Simulation summary

Crystal  Symmetry  System  Method  Remark  Highest-frequency Γ mode without LO–TO splitting [cm-1]
SrGa4O7  C2/c  -  r2SCAN+D3(BJ)-ATM  without LO-TO splitting  833
Ti3In  I4/mmm  -1% uniaxial strain along [001]  DFT (PBEsol)  without LO-TO splitting  262
Be2SnZn2Te5  Imm2  -  DFT (PBEsol)  without LO-TO splitting  489
AgAl4  I4/mmm  -  HSE06 hybrid DFT  doubtful: the k-mesh, or the interpolation on it, may be too coarse; without LO-TO splitting  288
PbHgSSe  P63mc  at 1 GPa  r2SCAN+rVV10  without LO-TO splitting  219
BiSbSeTe2  P2/m  ε = +1.5% along [010], all other strain components zero  rVV10  without LO-TO splitting  154
L12 Ni3Sn  -  ε_biax = -1.5% in the (001) plane  HSE06 hybrid DFT  without LO-TO splitting  269
silver fluoride (AgF)  P63/mmc  ε_biax = -2.4% in the (0001) plane  PET-OMat-S (machine-learned potential)  without LO-TO splitting  301